| Formula | System | Method | Remark | Result |
|---|---|---|---|---|
| InGaZnO₄ with an amorphous structure | O atom (neighbours Ga at 1.91 Å (which has 5 O), Zn at 2.01 Å (4 O), In at 2.17 Å (5 O), In at 2.21 Å (5 O); 2.6 Å from the defect) at an O vacancy (charge +2; the missing O was bonded to 2 In, 1 Ga and 1 Zn; nearest metals In at 2.3 Å, Zn at 2.4 Å, In at 2.5 Å, Ga at 2.8 Å and Zn at 3.3 Å) | r²SCAN with a full core hole | such values missed their lab check; a learned potential made the glass | O K-edge NEXAFS onset shift referenced to the same atom without the defect 0.04 eV; defect-induced shift of the same atom's O K-edge absorption centroid -0.17 eV |
| low quartz (SiO₂) | vacancy-As pair (V(O)–As(Si)), spin-polarized, total moment 1 μB at charge state +2 and 0 μB at charge state +1, not the lowest-energy structure but a metastable one at charge state +1 | r2SCAN | it has rearranged away from the named sites; an unsure charge correction; from an extrapolated curve; such barriers missed their lab check, and real ones can be far lower | Marcus barrier for hole capture in charge state +1 0.17 eV |